PBE0-D3(BJ)//ωB97X-D3(BJ) predicts that the gas-phase ion-pair formation e⁻ + CoFCl2 → CoCl2⁺ + F⁻ + e⁻ (remark: not checked against measurements) has a thermochemical threshold E_th(0 K) of 10.02 eV.

r²SCAN-D4//ωB97X-D3(BJ) predicts that the gas-phase ion-pair process e⁻ + SiF2(SH) → SiF2⁺ + SH⁻ + e⁻ (remark: not checked against measurements) has a thermochemical threshold E_th(0 K) of 10.31 eV.

r²SCAN-D4//ωB97X-D3(BJ) predicts that the gas-phase dissociative electron attachment e⁻ + HfF4(NHMe2) → HfF4⁻ + HNMe2 (remark: not checked against measurements) has a thermochemical threshold E_th(0 K) of 0.76 eV.

PBE0-D3(BJ)//ωB97X-D3(BJ) gives dissociative electron ionisation of an isolated P(O)H2 molecule giving neutral PH2, O⁺ and 2 outgoing electrons (remark: not checked against measurements) a thermochemical threshold E_th(0 K) of 18.42 eV.

PBE0-D3(BJ)//ωB97X-D3(BJ) gives the polar dissociation of an isolated MoBr2(CO) molecule to MoBr(CO)⁺ and Br⁻ by electron impact (remark: not checked against measurements) a thermochemical threshold E_th(0 K) of 7.73 eV.

CCSD(T)//ωB97X-D3(BJ) gives the gas-phase dissociative electron attachment e⁻ + GeHEt → GeEt + H⁻ (remark: not checked against measurements) a thermochemical threshold E_th(0 K) of 2.21 eV.

PBE0-D3(BJ)//ωB97X-D3(BJ) predicts that the gas-phase dissociative ionization e⁻ + GaMe2(OiPr) → GaMe(OiPr) + CH3⁺ + 2 e⁻ (remark: not checked against measurements) has a thermochemical threshold E_th(0 K) of 13.07 eV.

CCSD(T)//ωB97X-D3(BJ) gives F atom elimination from ReOF2 upon gas-phase electron capture to leave the ReOF⁻ anion (remark: not checked against measurements; some of this molecule's thresholds have a large triples correction) a thermochemical threshold E_th(0 K) of 3.08 eV.

B2GP-PLYP-D3(BJ)//ωB97X-D3(BJ) predicts that the polar dissociation of an isolated GaFCl2 molecule to GaCl2⁺ and F⁻ by electron impact (remark: not checked against measurements) has a thermochemical threshold E_th(0 K) of 9.93 eV.

r²SCAN-D4//ωB97X-D3(BJ) predicts that the gas-phase dissociative ionization e⁻ + HfF4(thf) → HfF4 + THF⁺ + 2 e⁻ (thf: tetrahydrofuran) (remark: not checked against measurements) has a thermochemical threshold E_th(0 K) of 9.94 eV.

CCSD(T)//ωB97X-D3(BJ) predicts that dissociative electron ionisation of an isolated InHI2 molecule giving neutral InI2, H⁺ and 2 outgoing electrons (remark: not checked against measurements) has a thermochemical threshold E_th(0 K) of 16.30 eV.

r²SCAN-D4//ωB97X-D3(BJ) gives the gas-phase dissociative ionization e⁻ + FeCpH(CO)2 → FeCpH(CO) + CO⁺ + 2 e⁻ (remark: not checked against measurements; the double hybrid and the other functionals disagree) a thermochemical threshold E_th(0 K) of 16.11 eV.

ωB97M-V//ωB97X-D3(BJ) predicts that the gas-phase dissociative electron attachment e⁻ + CuH(hfac) → Cu(hfac)⁻ + H (hfac: hexafluoroacetylacetonato) (remark: not checked against measurements; the double hybrid and the other functionals disagree) has a thermochemical threshold E_th(0 K) of 0.22 eV.

B2GP-PLYP-D3(BJ)//ωB97X-D3(BJ) gives the reaction HfF(OH)3(g) + e⁻ → HfF(OH)2(g) + OH⁺(g) + 2e⁻ (remark: not checked against measurements) a thermochemical threshold E_th(0 K) of 18.64 eV.

PBE0-D3(BJ)//ωB97X-D3(BJ) predicts that the gas-phase ion-pair formation e⁻ + IrCp(thf) → Ir(thf)⁺ (rearranged) + Cp⁻ + e⁻ (thf: tetrahydrofuran) (remark: not checked against measurements; a ground state's spin is unsure) has a thermochemical threshold E_th(0 K) of 6.91 eV.

B2GP-PLYP-D3(BJ)//ωB97X-D3(BJ) gives dissociative electron ionisation of an isolated CHClI2 molecule giving neutral CHI2, Cl⁺ and 2 outgoing electrons (remark: this method's mean absolute error is over its lab check's limit) a thermochemical threshold E_th(0 K) of 15.95 eV.